[r²SCAN] Cr4 N3 Ta2 Zn3 (space group C2/c): average Bader volume per Ta atom = 15.1 Å³, average Bader volume per Cr atom = 9.7 Å³, average Bader volume per Zn atom = 14.1 Å³, average Bader volume per N atom = 9.3 Å³
[r²SCAN] Ba2IrPd3Sn4 (space group P-4m2): average Bader volume per Ba atom = 25.8 Å³, average Bader volume per Ir atom = 26.2 Å³, average Bader volume per Pd atom = 23.6 Å³, average Bader volume per Sn atom = 23.3 Å³
[r²SCAN] Au2 In1 Mg4 (space group R3̄m): average Bader volume per Mg atom = 7.0 Å³, average Bader volume per Au atom = 42.7 Å³, average Bader volume per In atom = 28.1 Å³
[r²SCAN] Al1 Ca1 Cu2 S4 (space group I4̄2m): average Bader volume per Ca atom = 13.6 Å³, average Bader volume per Cu atom = 13.9 Å³, average Bader volume per Al atom = 4.9 Å³, average Bader volume per S atom = 26.0 Å³
[r²SCAN] SrNi4Sb12 (space group Im-3): average Bader volume per Sr atom = 19.4 Å³, average Bader volume per Ni atom = 14.2 Å³, average Bader volume per Sb atom = 27.1 Å³
[r²SCAN] Ta2NbAu2 (space group I4/mmm): average Bader volume per Ta atom = 16.2 Å³, average Bader volume per Nb atom = 16.2 Å³, average Bader volume per Au atom = 19.7 Å³
[r²SCAN] Ac1 Ca2 O6 Sb1 (space group Pc): average Bader volume per Ca atom = 11.8 Å³, average Bader volume per Ac atom = 21.0 Å³, average Bader volume per Sb atom = 8.8 Å³, average Bader volume per O atom = 14.5 Å³
[r²SCAN] Ba2 Cu1 Ga3 Zn4 (space group P4̄m2): average Bader volume per Ba atom = 26.1 Å³, average Bader volume per Cu atom = 18.6 Å³, average Bader volume per Zn atom = 19.3 Å³, average Bader volume per Ga atom = 22.4 Å³
[r²SCAN] Cu2 Rh1 Y3 (space group P4/mmm): average Bader volume per Y atom = 15.9 Å³, average Bader volume per Rh atom = 26.7 Å³, average Bader volume per Cu atom = 24.4 Å³
[r²SCAN] beta′-LiZr₂(PO₄)₃: average Bader volume per Li atom = 3.4 Å³, average Bader volume per Zr atom = 10.1 Å³, average Bader volume per P atom = 2.8 Å³, average Bader volume per O atom = 17.2 Å³
[r²SCAN] As1 Ni1 Zr2 (space group P2₁/m): average Bader volume per Zr atom = 15.0 Å³, average Bader volume per Ni atom = 18.4 Å³, average Bader volume per As atom = 22.1 Å³
[r2SCAN+rVV10] C3H6AgClN4 (space group Pnma): average Bader volume per Ag atom = 23.6 Å³, average Bader volume per C atom = 9.1 Å³, average Bader volume per N atom = 10.9 Å³, average Bader volume per H atom = 5.9 Å³, average Bader volume per Cl atom = 30.8 Å³
[r²SCAN] In2 La5 Sb1 (space group I4/mcm): average Bader volume per La atom = 28.7 Å³, average Bader volume per In atom = 38.0 Å³, average Bader volume per Sb atom = 42.9 Å³
[r²SCAN] Nb3Mo3AlSn (space group R3): average Bader volume per Nb atom = 15.8 Å³, average Bader volume per Mo atom = 18.6 Å³, average Bader volume per Al atom = 12.1 Å³, average Bader volume per Sn atom = 19.7 Å³
[r2SCAN+U+rVV10] Co(SO4)2 (space group C2/m): average Bader volume per Co atom = 7.2 Å³, average Bader volume per S atom = 3.7 Å³, average Bader volume per O atom = 14.8 Å³
[r2SCAN+rVV10] Ac2 In1 Na1 Te4 (space group P2/m): average Bader volume per Na atom = 11.2 Å³, average Bader volume per In atom = 30.2 Å³, average Bader volume per Ac atom = 27.7 Å³, average Bader volume per Te atom = 51.7 Å³